Calculated properties

## the transition state in the aqueous cleavage of the Mo-O bond of MoO2(OH)-OMoO2OH (a cluster model of MoO3) by water, 6 further explicit waters, in pure water, hydrolysis; at this point: Mo-O breaks
ωB97M-V/SMD//B3LYP-D4 results
Mo-O Wiberg bond order (bond to the leaving group): 0.04
intrinsic atomic orbital charge on the central Mo: 1.92 e
intrinsic atomic orbital charge on the leaving O: -0.83 e